Calculated properties

r2SCAN-L predicts that Mo4S3SeTe4 (P3m1) (+0.8% biaxial strain in the (0001) plane) has a theoretical energy band gap of 0.00 eV.
r2SCAN+SOC predicts that Nb3W5 (Pmm2) has a theoretical energy band gap of 0.00 eV.
DD-r2SCANH predicts that SeOF2 (P21/m) has a theoretical energy band gap of 8.11 eV.
HSE06 hybrid DFT predicts that orthorhombic WO3 (Pbcn) (under 6 GPa) (remark: doubtful: two programs disagree under PBEsol) has a theoretical energy band gap of 2.92 eV. In experiments on WO3 (phase not stated) at ambient pressure, the band gap is 2.7 eV (indirect, approximate).
DFT-LDA predicts that SiGe (R-3m) (-0.75% biaxial strain in the (0001) plane) has a theoretical energy band gap of 0.29 eV. In the lab, Si0.5Ge0.5 (alloy, amorphous) shows an optical gap of 1.43 eV (film, hydrogenated a-Si,Ge:H, about 50 at.% Ge, magnetron sputtered, Tauc plot).
DFT-LDA gives Rb2CrH5 (P4/mmm) (remark: not the ground state) a theoretical energy band gap of 0.64 eV.
BEEF-vdW gives CaIn2Se4 (I422) a theoretical energy band gap of 1.51 eV.
vdW-DF-cx predicts that Li3N (Pm-3m) has a theoretical energy band gap of 0.76 eV. Measurements on Li3N (P6/mmm) find a band gap of 2.2 eV (300 K).
B3PW91 gives CsKPdCl4 (Pmmm) (-1.5% biaxial strain in the (001) plane) a theoretical energy band gap of 3.51 eV.
HSE06 hybrid DFT gives CSi3 (P-6m2) (+0.75% (0001) biaxial strain) a theoretical energy band gap of 0.00 eV.
PBEsol+SOC gives VRuIrPt (Pmmm) (on the lattice of VFeIrPt) a theoretical energy band gap of 0.00 eV.
GGA-PBEsol predicts that Na4AuIBrCl (P2/m) (uniaxially strained by -1.6% along [001]) has a theoretical energy band gap of 2.37 eV.